First-principles data

Compound  Symmetry  System  Functional  Minimum optical phonon frequency ω$_{min}$ at the Γ point (imaginary modes negative) [cm⁻¹]
ordered InAs$_{0.25}$Sb$_{0.75}$  No. 115  at 3 GPa  PET-OMAD-S (machine-learned potential)  29.94
Al$_3$PAs$_2$  No. 44  -  PBE+D3  95.38
Pt$_3$Ir$_5$Si$_8$  No. 8  -  PET-OMat-S (machine-learned potential)  29.62
As$_2$Se$_3$  No. 12  (100) plane strained biaxially by -2%  PET-OMat-S+D3(BJ) (machine-learned potential)  53.64
ordered InP$_{0.5}$As$_{0.5}$  No. 6  -  SevenNet-l3i5 (machine-learned potential)  45.09
V$_2$CrN$_3$  No. 71  -  SevenNet-l3i5 (machine-learned potential)  -134.4
WB$_4$  No. 71  (001) plane strained biaxially by +0.75%  MACE-MPA-0 (machine-learned potential)  228.5
MoPb2  P6222  -  DFT (PBE)  43.24